* LiTcO₄ (P1̄): r2SCAN ΔHf -1.8 eV/atom
* LuScC (F4̄3m): r2SCAN magnetization M 0.0 μB/atom
* ThCu2Zn3 (P6/mmm): r2SCAN modulus of rigidity (G) 57 GPa, Young modulus 146 GPa
* Bi₄Ti₃O₁₂ (I4/mmm): HSE06 theoretical smallest direct band-gap energy Eg,dir 3.60 eV, theoretical energy gap including spin-orbit interaction 2.31 eV, volumetric mass density 8.24 g/cm^3, energy relative to competing phases 63 meV atom⁻¹ [observed: density = 7.96 g/cm³ (tetragonal); Bi4Ti3O12 (phase not stated): band gap = 2.9 eV (photocatalyst sample)]
* V₄CdC₂ (P3̄m1): r2SCAN volume per atom 12 Å^3/atom
* AlCrV₂O₆ (Ibca): HSE06 ΔHf -2.7 eV/atom
* RaIr2P2 (P3221), (10-10) surface: r2SCAN (remark: may be polar) surface energy γ 0.9 J m-2
* Cs2CaCl4 (Pnma), (001) surface: r2SCAN (remark: perhaps lowered by a distortion) surface energy γ 0.1 J m-2
* K₃BiO (Cm): r2SCAN+rVV10 bulk modulus B 16 GPa
* Mg4Rh7Ge6 (Im-3m): r2SCAN magnetization M 0.0 μB/atom
* Ga₈O₁₁F₂ (C2/m), (001) surface plane: r2SCAN+rVV10 ionisation energy I at the semilocal level 10.25 eV, E_vac − E_CBM (semilocal DFT) 7.14 eV
* Zr6SiBr12 (R-3), (10-11) surface: r2SCAN non-dissociative H₂ adsorption energy with the r2SCAN functional -0.20 eV
* Au₄Ge₃P₅ (P1): r2SCAN ΔHf -0.1 eV/atom
* CsScTeSe (C2/c): r2SCAN+rVV10 ΔHf -1.6 eV/atom
* Zr₃As (P4₂/n), (110) surface plane: r2SCAN surface energy γ 1.7 J m-2
* Y4Hf5N10 (P2/m), (10-2) surface: r2SCAN surface energy γ 1.4 J m-2